Computed values

compound  system  theory  remark  decimal log of the ratio of uptake rates on TiN(100) and on Si3N4 at 150 °C  decimal log of the ratio of uptake rates on TiN(100) and on Si3N4 at 250 °C  decimal log of the ratio of uptake rates on TiN(100) and on Si3N4 at 350 °C
TiN(100) (bare) vs. a-Si3N4 (NH2: 4.3 nm⁻², NH: 4.3 nm⁻²)  initial uptake of RuO4 after the inhibitor CF3COOH (100 Pa; a layer with a one-molecule gap in each cell wherever it stays), precursor at 10 Pa  transition-state theory on optB88-vdW//r²SCAN+rVV10 (no better than guessing on published processes)  r2SCAN+rVV10 missed its lab check on sticking probabilities; first steps on ideal surfaces, not a film's selectivity; one patch of a glass that a learned potential made; the slab has a lower form; this approach missed its lab check on selectivity; uptake on Si3N4 is rough; uptake on TiN(100) is rough  53.5  43.9  37.3